First-principles data

Formula  Symmetry  Theory  Result  expt.
KI3 (potassium triiodide)  #62  DFT (r2SCAN)  density 4.03 g/cm³; energy above competing phases -8 meV/atom; cohesive energy 2.03 eV/atom  -
minrecordite (CaZn(CO3)2)  -  DFT (r2SCAN)  density 3.50 g/cm³; energy above competing phases 1 meV/atom; cohesive energy 5.59 eV/atom  density 3.445 g/cm³ (minrecordite, calculated from measured cell, X-ray density)
SrBi3O6  #148  r2SCAN+rVV10  density 8.37 g/cm³; energy above competing phases 111 meV/atom; cohesive energy 4.26 eV/atom; states at Fermi level 0.13 per eV per atom  -
CaPdPb  #189  DFT (r2SCAN)  density 8.43 g/cm³; energy above competing phases 6 meV/atom; cohesive energy 3.69 eV/atom; states at Fermi level 0.48 per eV per atom  -
Sc6CP2  #14  DFT (PBEsol)  density 3.54 g/cm³; energy above competing phases -9 meV/atom; states at Fermi level 0.81 per eV per atom  -
ZrS5  #63  vdW-DF3-opt2  density 3.16 g/cm³; energy above competing phases 131 meV/atom; states at Fermi level 0.01 per eV per atom  -
ordered CuGaSe0.5S1.5  #5  DFT (r2SCAN)  density 4.74 g/cm³; energy above competing phases 5 meV/atom; cohesive energy 3.78 eV/atom  -
Ho4PdZn3  #123  DFT (r2SCAN)  density 9.27 g/cm³; energy above competing phases 0 meV/atom; states at Fermi level 0.70 per eV per atom  -
Mg14CdZnO16  P4/mmm  hybrid DFT (HSE06)  density 4.18 g/cm³; energy above competing phases 38 meV/atom  -
pyrochlore terbium stannate  -  DFT (r2SCAN)  density 7.84 g/cm³; energy above competing phases -82 meV/atom  -
CaFeTeO6  #5  DFT (r2SCAN)  density 4.68 g/cm³; energy above competing phases -6 meV/atom; cohesive energy 4.68 eV/atom  -
tephroite (manganese(II) orthosilicate)  -  DFT (r2SCAN)  density 4.17 g/cm³; energy above competing phases -12 meV/atom; cohesive energy 5.63 eV/atom  density 4.1545 g/cm³ (tephroite (olivine type), 298 K, X-ray density, X-ray diffraction)
Sr2Mn2O5  Pbam  DFT (r2SCAN)  density 5.40 g/cm³; energy above competing phases -24 meV/atom; cohesive energy 5.33 eV/atom  -
ordered Hg0.4Cd0.4Zn0.2Te  #119  r2SCAN+rVV10  density 6.63 g/cm³; energy above competing phases 11 meV/atom; cohesive energy 2.20 eV/atom  -
ThCd3  #194  DFT (r2SCAN)  density 9.52 g/cm³; energy above competing phases 3 meV/atom; cohesive energy 2.48 eV/atom; states at Fermi level 0.46 per eV per atom  -
Ca4MnO5  #12  DFT (r2SCAN)  density 3.73 g/cm³; energy above competing phases 29 meV/atom; cohesive energy 5.50 eV/atom  -